crystal & system & theory & nearest Ir neighbour distance from the W solute [Å] & Bader charge of the W solute [e] & Voronoi cell volume of the W solute [Å3] \\
\hline
fcc Ir Σ5 (001) twist grain boundary containing W & energetically preferred site, 0.74 nm² of boundary area per solute atom & r2SCAN & 2.63 & 1.38 & 14.1 \\